DFT results

compound	case	theory	shortest adsorbate-to-substrate H–Ru bond distance [Å]
adsorbed atomic H on (0001)-oriented ruthenium precovered with 2.5 × 10¹⁴ EtCp ligands/cm²	surface cell area 1.59 nm²	rev-vdW-DF2	1.89